DFT results

Crystal	Symmetry	Functional	Remark	Energy of formation [eV/atom]
PdNiRh4Zr2	Cmmm, orthorhombic	r2SCAN meta-GGA	doubtful: it includes the strain energy of another functional's geometry	-0.69
ZrRuSi	Ima2	HSE06 hybrid DFT	-	-1.12